First-principles data

Compound & Symmetry & System & Theory & Remark & Result \\
\hline
the reaction CH3CHCH* → CH3CHC* + H* on Al/Co-terminated CoAl(110) & - & - & rev-vdW-DF2 & this method missed its lab check & activation barrier from the adsorbed reactant 0.35 eV \\
Rh(CH3C(O)CHC(CH2)O)(acac) adsorbed on Rh(111) & - & acac: acetylacetonate & rev-vdW-DF2 & - & net Bader charge on the adsorbate -0.70 e; work function change on adsorption (one adsorbate per 1.57 nm²) -1.06 eV; highest harmonic wavenumber of the adsorbate 3059 cm-1 \\
SiO2 on Si(001) under 1.5% biaxial tension & - & Si atom (bonded to 1 O at 1.66 Å and 2 Si at 2.30 to 2.34 Å; 1.4 Å from the defect's centre; 0.9 Å into the Si from the interface) at an O vacancy (charge 0; 0.3 Å into the Si from the interface) in a stack & PBEsol ΔSCF on HSE06 geometries & atoms' shifts narrowly missed their lab check; one small model of the interface; the frozen core made Si's shifts 12% too large in test molecules & core-level Si 2p binding-energy shift (relative to the same atom without the defect) -0.58 eV; initial-state part of the Si 2p shift (relative to the same atom without the defect) -0.05 eV; final-state (screening) part of the Si 2p shift (relative to the same atom without the defect) -0.53 eV \\
tetragonal HfSiO₄ (hafnium(IV) silicate) & I4₁/amd & Sn on the Hf site (Sn_Hf) & r2SCAN with HSE06 band edges & such peaks were too low in GaN & emission peak if radiative (hole capture at charge -2) 3.90 eV \\